Calculated properties

crystal & symmetry & functional & direct optical absorption onset E$_{onset}$ at 10 μm⁻¹ [eV] & α at 589 nm (direct transitions only) [per μm] & maximum theoretical PV efficiency for a 0.5-micrometer-thick absorber (direct absorption only) [%] \\
\hline
Rb2KCrF6 & Fm-3m & r²SCAN+U shifted to the HSE06 gap & 8.87 & 0.00 & 0.0 \\